First-principles data

According to WC, GeHfO4 (Cmmm, orthorhombic) has a directional harmonic mean hole mass ⟨1/mh*⟩⁻¹ of 1.681 m0.